* Ga8 In4 Li6 S5 Se12 Zn2 [P3m1], gap: HSE06, wavelength: 589, thickness: 500: r²SCAN with spin-orbit coupling, by independent particles and with the shift to HSE06's gap (remark: rough) optical absorption coefficient at 589 nm including spin-orbit coupling 1.76 per μm
* Cd9 Cs8 Te15 [Cm], gap: HSE06, wavelength: 589, thickness: 500: r²SCAN with spin-orbit coupling, by independent particles and with the shift to HSE06's gap (remark: rough) optical absorption coefficient at 589 nm including spin-orbit coupling 2.09 per μm